GaAl3N3P [Cm] by DFT (LDA) -> D(E) averaged from about 0.2 eV below to about 0.2 eV above EF 0.044 states/eV per atom
trigonal LiNaSe2Zn [P3m1, No. 156] by SCAN+rVV10 -> mh* (harmonic average over directions) 0.552 m_e
orthorhombic IrRh2W [Cmcm, No. 63] by PET-OMat-S (machine-learned potential) -> speed of sound (shear waves, polycrystal) 3.084 km s⁻¹, elastic-constant Debye temperature TD 420.1 K
LiY2AuO2Te2 [P-4m2], +0.8% uniaxial strain along [100] by GW (G₀W₀@HSE06) -> theoretical Eg 1.66 eV
Sc2SbAsO6 [R3m], -1.6% biaxial strain in the (10-10) plane by DFT (LDA) -> energy difference ΔE with respect to the unstrained lattice 3.014 meV atom⁻¹, half-trace of the in-plane stress tensor (compression negative) -2.195 GPa
orthorhombic O4SnZr [Cmmm, No. 65], P = 4 GPa by GW (G₀W₀@PBE) -> theoretical minimum direct energy gap 3.960 eV
CdSc3N [Pm-3m] by DFT-PBEsol -> volume 17.2 Å^3/atom
trigonal BGaNSb [P3m1, No. 156], +3.6% (0001) biaxial strain by DFT-r2SCAN -> lattice parameter along the a axis 3.580 Å, unit-cell edge length c 5.787 Å, crystal density 5.592 g cm⁻³, ⟨dNN⟩ 1.887 Å, shortest B–neighbor distance in the first coordination shell 1.554 Å, longest B bond length in the first coordination shell 1.554 Å